Computed values

ScRh7 (Fm-3m) by r2SCAN => colour CIELAB (L*) 91, colour CIELAB (a*) -1, colour CIELAB (b*) 7, colour CIELAB (C*) 7
Cu5Pd5Sr2 (#47) by r2SCAN => colour CIELAB (L*) 77, colour CIELAB (a*) 2, colour CIELAB (b*) 3, colour CIELAB (C*) 4
Al2Cu4Sr (#140) by r2SCAN => colour CIELAB (L*) 74, colour CIELAB (a*) 3, colour CIELAB (b*) -2, colour CIELAB (C*) 4
Ta3V8W (#156) by r2SCAN => colour CIELAB (L*) 83, colour CIELAB (a*) -1, colour CIELAB (b*) 0.00, colour CIELAB (C*) 1
Ni6RhW (#139) by r2SCAN => colour CIELAB (L*) 84, colour CIELAB (a*) 1, colour CIELAB (b*) 1, colour CIELAB (C*) 1
Ni2Sn3 (#194) by r2SCAN => colour CIELAB (L*) 84, colour CIELAB (a*) -3, colour CIELAB (b*) 3, colour CIELAB (C*) 5
GaRhZr2 (#11) by r2SCAN => colour CIELAB (L*) 76, colour CIELAB (a*) 2, colour CIELAB (b*) 4, colour CIELAB (C*) 5
AlMgSc2 (#225) by r2SCAN => colour CIELAB (L*) 80, colour CIELAB (a*) -3, colour CIELAB (b*) 4, colour CIELAB (C*) 5
Al5CaCu6 (#70) by r2SCAN => colour CIELAB (L*) 83, colour CIELAB (a*) -2, colour CIELAB (b*) 2, colour CIELAB (C*) 2
CdLi4 (#12) by r2SCAN => colour CIELAB (L*) 94, colour CIELAB (a*) -7, colour CIELAB (b*) 26, colour CIELAB (C*) 27
Co3Ge (#194) by r2SCAN => colour CIELAB (L*) 82, colour CIELAB (a*) 1, colour CIELAB (b*) 3, colour CIELAB (C*) 3
AsBiGaSr2 (#11) by r2SCAN+rVV10 => colour CIELAB (L*) 63, colour CIELAB (a*) -1, colour CIELAB (b*) -5, colour CIELAB (C*) 5
Al2MgPd2 (#127) by r2SCAN => colour CIELAB (L*) 81, colour CIELAB (a*) -3, colour CIELAB (b*) 0.00, colour CIELAB (C*) 3
Au5Sc (#189) by r2SCAN => colour CIELAB (L*) 73, colour CIELAB (a*) 3, colour CIELAB (b*) 1, colour CIELAB (C*) 3
Ag2Au (#139) by r2SCAN => colour CIELAB (L*) 97, colour CIELAB (a*) -9, colour CIELAB (b*) 26, colour CIELAB (C*) 27
Al5Ca5Sn (#187) by r2SCAN => colour CIELAB (L*) 80, colour CIELAB (a*) -3, colour CIELAB (b*) 2, colour CIELAB (C*) 4
BaPdAgIn (R3m) by r2SCAN => colour CIELAB (L*) 77, colour CIELAB (a*) 2, colour CIELAB (b*) 9, colour CIELAB (C*) 9
MgRh4Zr3 (#166) by r2SCAN => colour CIELAB (L*) 69, colour CIELAB (a*) 2, colour CIELAB (b*) -5, colour CIELAB (C*) 6
NiRh3Sn4Sr2 (#115) by r2SCAN => colour CIELAB (L*) 80, colour CIELAB (a*) 0.00, colour CIELAB (b*) 11, colour CIELAB (C*) 11
AgPd2Te3 (P-3m1) by r2SCAN => colour CIELAB (L*) 82, colour CIELAB (a*) 2, colour CIELAB (b*) -1, colour CIELAB (C*) 2
PtRu5 (#189) by r2SCAN => colour CIELAB (L*) 88, colour CIELAB (a*) 1, colour CIELAB (b*) 0.00, colour CIELAB (C*) 1
Au9CuMg2 (#123) by r2SCAN => colour CIELAB (L*) 82, colour CIELAB (a*) 17, colour CIELAB (b*) 10, colour CIELAB (C*) 19
HfMnRuZr (#99) by r2SCAN => colour CIELAB (L*) 75, colour CIELAB (a*) 1, colour CIELAB (b*) 1, colour CIELAB (C*) 1
BaMg4Pd2 (P42/mnm) by r2SCAN => colour CIELAB (L*) 83, colour CIELAB (a*) 3, colour CIELAB (b*) 3, colour CIELAB (C*) 5
SrLaY2Se4 (P2/m) by r2SCAN+rVV10 => colour CIELAB (L*) 60, colour CIELAB (a*) 13, colour CIELAB (b*) 50, colour CIELAB (C*) 52
CuSn2Y (#129) by r2SCAN => colour CIELAB (L*) 75, colour CIELAB (a*) 13, colour CIELAB (b*) 2, colour CIELAB (C*) 13
NdPt (Pnma) by r2SCAN => colour CIELAB (L*) 73, colour CIELAB (a*) -1, colour CIELAB (b*) -6, colour CIELAB (C*) 6
YHfNi2 (P4/mmm) by r2SCAN => colour CIELAB (L*) 71, colour CIELAB (a*) -1, colour CIELAB (b*) -1, colour CIELAB (C*) 1
Au2Ca2Sn (#71) by r2SCAN => colour CIELAB (L*) 84, colour CIELAB (a*) 1, colour CIELAB (b*) 5, colour CIELAB (C*) 6
CaAu3Ga4 (P4/mmm) by r2SCAN => colour CIELAB (L*) 84, colour CIELAB (a*) 1, colour CIELAB (b*) 0.00, colour CIELAB (C*) 1
Ge2La3Rh7 (#166) by r2SCAN => colour CIELAB (L*) 81, colour CIELAB (a*) 1, colour CIELAB (b*) 5, colour CIELAB (C*) 5
CuNiSn2 (#164) by r2SCAN => colour CIELAB (L*) 83, colour CIELAB (a*) -2, colour CIELAB (b*) -1, colour CIELAB (C*) 2